First-principles data

compound  symmetry  functional  remark  energy of mixing from Cs2Pb2Cl5Br and Cs2Pb2I5Br in the Amm2 structure [meV/atom]
Pb2Cs2I4ClBr  Amm2, no. 38  DFT-PBEsol  doubtful: the cell and its end members may not have kept one structure  7.216
Pb2Cs2I2Cl3Br  Amm2, no. 38  DFT-PBEsol  doubtful: the cell and its end members may not have kept one structure  6.627